Formula & Symmetry & measured & Functional & ΔH_f [eV/atom] \\
\hline
Al₂ScTe₄ & No. 166 & - & r2SCAN+rVV10 & -0.75 \\
NaNiSi & No. 129 & - & r2SCAN+rVV10 & -0.22 \\
CuPt & No. 123 & - & DFT (PBE) & -0.12 \\
CuBe3Al2 & R-3m & - & r2SCAN meta-GGA & -0.07 \\
BaIr3P2 & P6/mmm & - & r2SCAN meta-GGA & -0.63 \\
CuF₆Sb & No. 148 & - & r2SCAN meta-GGA & -2.18 \\
ZrTiGeSi3 & Pmma & - & DFT-LDA & -0.68 \\
Cs₂O₄PdPt₂ & No. 12 & - & r2SCAN+rVV10 & -0.89 \\
antiperovskite AuORb₃ & - & - & r2SCAN+rVV10 & -0.74 \\
Ca₂N₂Sr & No. 164 & - & r2SCAN meta-GGA & -0.82 \\
NbNiSi₂Ti & No. 8 & - & r2SCAN meta-GGA & -0.70 \\
AcAlO₃ & No. 221 & - & r2SCAN meta-GGA & -3.61 \\
BiNi₂Sb & No. 187 & - & r2SCAN meta-GGA & -0.11 \\
GeHfS₄ & No. 10 & - & r2SCAN+rVV10 & -1.08 \\
GeNiPr & No. 109 & - & DFT (PBEsol) & -0.72 \\
PbSe₂ & No. 140 & - & r2SCAN+rVV10 & -0.42 \\
B₆O₁₈ScSr₆Y & No. 148 & - & r2SCAN meta-GGA & -3.19 \\
Nb₃NiSi₃ & No. 71 & - & DFT (PBEsol) & -0.72 \\
BRh₂ & No. 140 & - & DFT (PBE) & -0.13 \\
GeNiSc & No. 62 & - & r2SCAN meta-GGA & -0.85 \\
BeN₂Zr & No. 156 & - & r2SCAN meta-GGA & -1.37 \\
BaMg2 & P63/mmc & formation enthalpy = -6.4 kJ/mol (MgZn2 type (C14), 298 K) & r2SCAN meta-GGA & -0.10 \\
LuSi & No. 62 & - & DFT (PBE) & -0.79 \\
hexagonal close-packed Tc & - & - & DFT (PBE) & 0.00 \\